Calculated properties

We ran vdW-DF3-opt2 on Co2 Si1 Zn1 in Fm3̄m and found that its ⟨vF⟩ is 2.668 10⁵ m/s. When Sc2 Zn1 Zr1 in P4/mmm is calculated with DFT (PBEsol) (remark: doubtful), the ⟨vF⟩ is 2.346 10⁵ m/s. When Co1 Ru1 Sc2 in P4/mmm is calculated with r²SCAN-L (remark: doubtful), the ⟨vF⟩ is 4.526 10⁵ m/s. We ran r²SCAN-L on Ba2SrCa in F-43m (remark: doubtful) and found that its ⟨vF⟩ is 1.946 10⁵ m/s. When Ir1 Mn2 N1 in P6̄m2 is calculated with hybrid DFT (HSE06), the ⟨vF⟩ is 3.571 10⁵ m/s. We ran hybrid DFT (HSE06) on In3 Te1 in P4/mmm and found that its ⟨vF⟩ is 10.23 10⁵ m/s.